First-principles data

Ir(111) with one fcc-bound O atom per four top-layer Ir atoms (2×2 periodicity), S atom (in OS; bonded to O, and to O and Ir of the surface) of reacted SOCl2 (split into ClOS (on Ir and O) and Cl (on Ir)), areal coverage of 0.98 per square nanometer by r2SCAN ΔSCF on r2SCAN+rVV10 geometries (remark: not checked against measurements; other products may be lower) → core-level S 2p3/2 binding-energy shift (relative to S bonded to O and 2 Cl in gaseous SOCl2, after adding the adsorbate-free surface's work function) -3.31 eV, initial-state part of the S 2p3/2 shift (relative to S bonded to O and 2 Cl in gaseous SOCl2, after adding the adsorbate-free surface's work function) 0.39 eV, final-state (screening) part of the S 2p3/2 shift (relative to S bonded to O and 2 Cl in gaseous SOCl2, after adding the adsorbate-free surface's work function) -3.70 eV
monoclinic ZrO₂(1̄11) hydroxylated to 4.5 bridged OH groups/nm², S atom (bonded to 2 H, and to Zr of the surface; donating an H bond to O) of intact adsorbed H2S, areal coverage of 0.75 per square nanometer by PBEsol ΔSCF on r2SCAN+rVV10 geometries (remark: not checked against measurements; at best metastable, as a reacted form is lower) → core-level S 2p3/2 binding-energy shift (relative to S bonded to 2 H in gaseous H2S) -1.59 eV
2×1-reconstructed Si(100) slab with both atoms of every dimer singly F-terminated, S atom (in F4S, which has no bond to the surface; bonded to 4 F) of reacted SF6 (split into F4S (with no bond to the surface) and 2 × F (on Si)), areal coverage of 0.85 per square nanometer by PBEsol ΔSCF on r2SCAN+rVV10 geometries (remark: not checked against measurements; other products may be lower; less sure, as electrons probably drifted into a level that the hole pulls down; a charge-transfer final state, so the main line may lie higher) → core-level S 2p3/2 binding-energy shift (relative to S bonded to 6 F in gaseous SF6) -4.41 eV